When the (110) face of tetragonal Nb1 Ta1 W3 (I4mm, tetragonal) (6.8 Å thick) is calculated with PBE, the density of states within about 0.2 eV of the Fermi level is 1.069 states/eV per atom.

We ran HSE06@PBE on a (010) film of Cd2SnO4 (about 10 Å thick, with Mg for the outermost Cd) and found that its electron affinity is 5.04 eV.

When the (11-20) face of trigonal ordered Hg0.25Mg0.75S0.75Se0.25 (P3m1, trigonal) (8.3 Å thick) is calculated with PBE, the electron affinity is 4.05 eV.

We ran r2SCAN on Sr replacing Ba (SrBa) in tetragonal As2 Ba1 Cu1 Zn1 (I-4m2, tetragonal) (1 in every 5 substituted) (remark: doubtful: it includes the strain energy of another functional's geometry) and found that its substitution energy is 0.30 eV.

We ran r2SCAN on a (001)-oriented film of Ag2 In5 (t_film ≈ 7 Å, surface ∥ parent {210}_cubic) (remark: doubtful) and found that its density of states within about 0.2 eV of the Fermi level is 0.365 states/eV per atom.

We ran HSE06 on F replacing O (FO) (site 2 of 2) in monoclinic Li1 Na2 O6 Rh3 (C2/m, monoclinic) (1 in every 18 substituted) and found that its theoretical widest gap near the Fermi level is 1.745 eV, its theoretical gap between filled and empty levels is 1.745 eV, its net spin moment of the cell is 1 μB and its largest spin moment on one atom is 0.545 μB.

We ran PBEsol on the (010) face of monoclinic In3 Sn1 (Cm, monoclinic) (11.0 Å thick) and found that its mean distance to the nearest neighbour is 2.837 Å, its distance between the film's outermost nuclei is 8.231 Å and its shortest distance between two atoms is 2.809 Å.

When a sheet of MoSeTe (R3m) (4 layers) is calculated with PET-OMAD-S+D3(BJ) (machine-learned potential), the cleavage energy is 1.04 J/m2.

We ran r²SCAN+D3(BJ) on SnSi2GeO8 (P1) (remark: doubtful) and found that its hole mass (harmonic mean over directions) is 3.284 m_e.

When the (110) face of orthorhombic ordered Hf0.5Ti0.5GeSi (F222, orthorhombic) (8.6 Å thick) is calculated with PBEsol, the mean distance to the nearest neighbour is 2.551 Å, the distance between the film's outermost nuclei is 7.840 Å and the shortest distance between two atoms is 2.433 Å.

We ran rev-vdW-DF2 on a sheet of WSeTe (P63mc) (3 layers) (remark: doubtful: the gap is so narrow that the bands may be inverted) and found that its hole mass (harmonic mean over directions) is 0.581 m_e.

We ran r2SCAN on the (100) surface of LaCo2B2 (I4/mmm) (3.6 Å film) and found that its work function is 3.43 eV.